DFT results

Al on ZnO(0001) by r2SCAN with HSE06 band edges (remark: this method failed its lab check) => n-type Schottky barrier height -0.17 eV, p-type Schottky barrier height 2.67 eV; vs lab value: Al on ZnO: Schottky barrier for electrons = 0 eV (single crystal, nonpolar face, vacuum-cleaved)
interface between Sn (100) and CaF2 (110) by r2SCAN+rVV10 with HSE06 band edges => n-type Schottky barrier height 4.48 eV
hexagonal Zr5Ge3 (10-10)/tetragonal AlGaAs2 (112) [zincblende (110)] stack by r2SCAN+rVV10 with HSE06 band edges (remark: this method failed a lab check: a barrier's change between two metals on one substrate) => n-type Schottky barrier height 0.81 eV, p-type Schottky barrier height 0.94 eV
film of Zr3Si2 on Si (111), with segregated Sn by r2SCAN with HSE06 band edges (remark: this method failed its lab check) => n-type Schottky barrier height 0.41 eV, p-type Schottky barrier height 0.71 eV
film of Rh2Sb on β-Ga2O3 (100) by r2SCAN with HSE06 band edges (remark: this method failed its lab check) => n-type Schottky barrier height 0.84 eV, p-type Schottky barrier height 3.35 eV
film of Hf2Pd on Ge (001) by r2SCAN with HSE06 band edges (remark: this method failed its lab check) => n-type Schottky barrier height 0.57 eV, p-type Schottky barrier height 0.09 eV
PtSi(110)//Si0.5Ge0.5(111) interface, Zr on Pt site, 1.25×10¹⁴/cm² by HSE06 (remark: another sort of site lies lower; the Fermi level reaches a band edge; an idealized interface; the same calculation in r2SCAN failed its lab check) => barrier height for electrons (ΦB,n) 0.88 eV, barrier height for hole injection from the contact 0.04 eV
film of PdPb2 on 6H-SiC (000-1) by r2SCAN with HSE06 band edges (remark: this method failed its lab check) => n-type Schottky barrier height 1.21 eV, p-type Schottky barrier height 1.70 eV